| crystal | case | theory | remark | segregation energy from the film's middle (negative if favorable) [eV per Ga] |
|---|---|---|---|---|
| isolated slab with 6 metal-atom layers built from bulk P42/nmc ZrO2 in the (101) orientation | orientation given for a 3.6 × 3.6 × 5.2 Å bulk cell, uncapped, gallium doping in the second cation plane, 2 Ga in place of Zr with 1 oxygen vacancy per 45 Å² cell | one-shot HSE06 on r²SCAN+rVV10 orbitals and geometries | the same calculation in r2SCAN+rVV10 missed its lab check; the doped film is only metastable with the dopants in the middle | -0.408 |
| free-standing SnO2(110) thin film (rutile, P42/mnm, 6 cation layers) | unpassivated slab, 2×1 in-plane supercell, 2 Ga in place of Sn and 1 missing O per 43 Å², dopants in the second cation plane | r²SCAN+rVV10 | this method missed its lab check | 0.035 |